tetragonal Ta (P42/mnm, #136), (001) facet, terminated by 11 Ta, with 4 Ta beneath
functional: DFT (r2SCAN)
vacuum work function: 4.31 eV
experiment: Ta (Im-3m): work function 4.15 eV (single crystal, (001) face)

CdSiAsP (Cc, #9), V_{Cd}, in the growth regime where the defect forms most readily
functional: r2SCAN with HSE06 band edges
defect formation energy of the -2 charge state for E_F at the valence band edge: 3.16 eV

KAsF6 (R-3, #148), (10-11) facet, terminated by a half-occupied layer of K, with F beneath, from the bulk band edges
functional: DFT (r2SCAN)
CBM depth below vacuum: 1.68 eV

Sn3O4 (P42/mbc, #135), V_{O}, on the 8g position, fractional coordinates 0.33, 0.83, 0.25
functional: r2SCAN with HSE06 band edges
(-1/-2) level relative to the valence band maximum: 2.26 eV
(-1/-2) level's depth below the conduction band minimum: 0.10 eV

Pr2O2Te (I4/mmm, #139), O_{i}, in the growth regime where the defect forms most readily
functional: r2SCAN with HSE06 band edges
remark: further charges may be stable
defect formation energy of the 0 charge state for E_F at the valence band edge: 0.97 eV
defect formation energy of the -2 charge state for E_F at the valence band edge: 3.63 eV

ZrTaO4 (P21/c), (010) surface, ending in O over O and ZrTa
functional: DFT (r2SCAN)
surface energy σ: 0.92 J/m2

alpha-GeSe (Pnma, #62), (001) facet, Ge-terminated, with Se beneath
functional: r2SCAN+rVV10
Ge surface-atom displacement along the outward normal, referenced to the slab center: -0.56 Å

TlBiTe2 (R-3m, #166), V_{Tl}
functional: hybrid DFT (HSE06)
(0/-1) level relative to the valence band maximum: 0.00 eV
(0/-1) level's depth below the conduction band minimum: 0.67 eV